formula	symmetry	case	functional	remark	result
HfPd4Al3	R-3m	Zr_Hf, 1/4 substitution	PET-OMAD-S (machine-learned potential)	-	energy of substitution 0.01 eV
Sc2PTe2	R-3m	nanosheet, 2 ML	rVV10	-	calculated band gap 0.00 eV
Cd4SSeTe2	I-42m	As_S, 1/4 substitution	r²SCAN	-	lattice parameter a 6.255 Å; c lattice constant 12.74 Å; doped-site bond distance d_avg, averaged over the 4 nearest neighbours 2.595 Å; relative variation of the volume per atom 0.476 %
(11-20) ScMoO2 surface	R-3m	film 7.6 angstroms in thickness	r²SCAN	-	⟨d_NN⟩ 2.016 Å; z_max − z_min of the slab's atomic positions 6.130 Å; shortest interatomic distance 1.961 Å
CdIn2GeO6	R3	neutral In vacancy (site 1 of 2), 40-atom cell	HSE	-	calculated gap between the highest occupied and lowest unoccupied levels 1.780 eV; total spin magnetic moment of the cell 3 μB; maximum local spin moment 0.580 μB
Fr2ScAgCl6	Fm-3m	-	HSE	-	V/N 30.0 Å³ per atom
Mg2RhGa	P63/mmc	-	LDA	-	DOS within ~0.4 eV of E_F 0.517 states/eV per atom
L12 TaCo3	Pm-3m	vanadium substitutional on Ta, 1/8 substitution	GGA-PBEsol	-	energy of substitution 0.37 eV
Cd3S2Te	P3m1	neutral V_S (site 1 of 2), periodic cell with 24 atoms	HISS	-	calculated widest band gap in the vicinity of the Fermi level 1.122 eV; calculated gap between the highest occupied and lowest unoccupied levels 1.122 eV
(1 1 0) Ti5Rh4Pt surface	P4/mmm	film 4.1 angstroms in thickness	HSEsol	-	WF 4.26 eV
Sr2AuZn4Sn3	C222	-	AM05	-	DOS within ~0.4 eV of E_F 0.331 states/eV per atom
(0 0 1) BaPtAl2 surface	Cmcm	film 7.3 angstroms in thickness	rev-vdW-DF2	doubtful: it includes the strain energy of another functional's geometry	surface formation energy 1.09 J/m2
FeCoNi4S8	I-4m2	-	r²SCAN	-	DOS within ~0.4 eV of E_F 0.492 states/eV per atom
Ru4Ni3	-	(100) thin film, thickness ≈ 8 Å, indexed as {221} in the underlying cubic cell	TM	-	DOS within ~0.2 eV of E_F 1.394 states/eV per atom
Cu3Ga3S2O4	P-1	-	SevenNet-0 (machine-learned potential)	-	bulk modulus B_0 84 GPa
ZrCu4Zn	F-43m	-	r²SCAN+D3(BJ)-ATM	-	DOS within ~0.4 eV of E_F 0.327 states/eV per atom
LaCrAs2	R-3m	-	r²SCAN	-	V/N 22.2 Å³ per atom
Li2FeSiO4	Pmn21	Cr substituting for Fe, 1 in 4	GGA-PBEsol	-	total spin magnetic moment of the cell 16 μB; maximum local spin moment 3.290 μB
LaY5N6	C2/m	Sc_Y (site 2 of 3), 1/20 substitution	HSE	-	calculated widest band gap in the vicinity of the Fermi level 1.068 eV; calculated gap between the highest occupied and lowest unoccupied levels 1.068 eV
Ca2AgCu4Ga3	C222	Cd_Ga (5-fold site), 1/9 substitution	HSE	-	DOS within ~0.4 eV of E_F 0.358 states/eV per atom
(0 0 1) IrPTe surface	Pbca	film 12.2 angstroms in thickness	LDA	-	ionisation energy 5.09 eV
(1 1 0) CuZnAs surface	F-43m	film 4.1 angstroms in thickness	HSE	doubtful: this k-mesh is coarse for a metal	EA 3.26 eV
Ca4AgAuCu8As6	I-42m	-	r²SCAN	-	E_f -0.54 eV per atom
Hf2Zr3S7Se3	Cm	nanosheet, 2 ML	HSE06+D3	-	⟨d_NN⟩ 2.566 Å; vertical distance between the top and bottom atoms 9.409 Å; average interlayer spacing 6.176 Å
IrAl3	P63/mmc	(0001) surface, 11.6 Å film	GGA-PBEsol	-	DOS within ~0.2 eV of E_F 0.515 states/eV per atom
LaNi4Zn2	I4/mmm	(101) surface, 11.7 Å film	vdW-DF2	-	WF 4.79 eV
(1 1 0) ordered Hf0.5Zr1.5Pd surface	P4mm	film 7.0 angstroms in thickness	MS-PBEl	-	DOS within ~0.2 eV of E_F 1.161 states/eV per atom
aluminum diboride	P6/mmm	Ir_Al, 1/24 substitution	r²SCAN+SOC	doubtful	energy of substitution 0.95 eV
LiZrCuAu3	R3m	-	LDA	doubtful: it includes the strain energy of another functional's geometry	E_f -0.27 eV per atom
cadmium iodide	R-3m	nanosheet, 2 ML	r²SCAN+D3(BJ)-ATM	-	ionisation energy 6.63 eV
CdHg3Te4	Amm2	Bi substituting for Hg (site 1 of 2), 1 in 12	LDA	doubtful: it includes the strain energy of another functional's geometry	energy of substitution 1.27 eV
Pd4AgSn	C2/m	-	r²SCAN+D3(BJ)	-	DOS within ~0.2 eV of E_F 0.370 states/eV per atom